Q: What does r²SCAN give for a regular Si-Si bond with added H and OH near the interface of nitrided SiO2 on Si(001) (1.2 Å from interface 1 on the Si side) (remark: one site in one model; a metastable level in HSE06; a lower structure may be missing; includes a wider rearrangement of the stack; the same calculation in HSE06 missed its lab check)?
A: The energy of the +2/+1 charge transition level above the valence-band maximum of silicon is 0.71 eV.

Q: What does r²SCAN give for interstitial H near the interface of HfO2 on Si(001) (2.2 Å into the amorphous HfO2 from interface 1, the upper (001) face of Si against HfO2, bonded to 1 O at charge +1, bonded to 1 Hf + 1 Si at charge -1) (remark: one site in one model; one charge is only metastable; its depth differs with its charge; the same calculation in HSE06 missed its lab check)?
A: The energy of the +1/-1 charge transition level above the valence-band maximum of silicon is 1.04 eV.

Task: estimate the TASK result for vacant N site near the junction of Si3N4 with the (001) surface of Si (0.1 Å from interface 1 on the Si side) (remark: one site in one model; the same calculation in HSE06 missed its lab check).
Answer: energy of the +1/0 charge transition level above the valence-band maximum of silicon 0.07 eV and energy of the 0/-1 charge transition level above the valence-band maximum of silicon 0.51 eV

Q: What does HISS give for the H interstitial near the interfaces of a Hf0.5Zr0.5O2/SiO2/Si(001) gate stack (6.5 Å into Si from interface 1, upper Si(001)/SiO2 interface, 2 Si bonds at q = +1, 1 Si bonds at q = -1) (remark: one site in one model; a metastable level in HSE06; the same calculation in HSE06 missed its lab check)?
A: The energy of the 0/-1 charge transition level above the valence-band maximum of silicon is 0.97 eV.

Q: What does HISS give for an O vacancy near the interface of HfO2/SiO2 on Si(110) (1.6 Å into the amorphous SiO2 from interface 2, the first interface of SiO2 with HfO2, at a site bonded to 2 Si) (remark: one site in one model; one charge is only metastable; not converged with the cell's size; the same calculation in HSE06 missed its lab check)?
A: The energy of the +2/0 charge transition level above the valence-band maximum of silicon is -0.80 eV and the energy of the +1/0 charge transition level above the valence-band maximum of silicon is -2.22 eV.

Task: estimate the TASK result for a Si dangling bond (backed by three Si, a model of the Pb1 centre) with added O near the interface of Si4O5N2 on Si(001) (1.1 Å into the Si from interface 2) (remark: one site in one model; one charge is only metastable; a lower structure may be missing; the passivant also bonds to other atoms; a nearby site is lower; a lower state of another sort isn't counted; includes a wider rearrangement of the stack; the same calculation in HSE06 missed its lab check).
Answer: energy of the +1/0 charge transition level above the valence-band maximum of silicon -0.09 eV, energy of the +1/-1 charge transition level above the valence-band maximum of silicon -0.23 eV and energy of the 0/-1 charge transition level above the valence-band maximum of silicon -0.38 eV

Task: estimate the TASK result for vacant O site near the junction of Al2O3 with the (001) surface of Si (4.3 Å inside amorphous Al2O3 from interface 1 between Al2O3 and the upper (001) surface of Si, 3-fold Al-coordinated site) (remark: one site in one model; one charge is only metastable; includes a wider rearrangement of the stack; not converged with the cell's size; a lower structure may be missing; the same calculation in HSE06 missed its lab check).
Answer: energy of the +2/0 charge transition level above the valence-band maximum of silicon 1.33 eV

Task: estimate the HSE result for vacant N site near the junction of Si2N2O with the (001) surface of Si (distance to interface 2 = 0.7 Å, in a-Si2N2O, Si coordination number 3) (remark: one site in one model; a metastable level; the defect moves or rebonds away from this site; this method missed its lab check).
Answer: energy of the 0/-1 charge transition level above the valence-band maximum of silicon 1.00 eV, trap depth below the Si conduction band, 0/-1 transition 0.12 eV, (0/-1) charge transition level above the VBM of amorphous Si2N2O 2.76 eV and conduction band minimum of amorphous Si2N2O minus the (0/-1) charge transition level 2.25 eV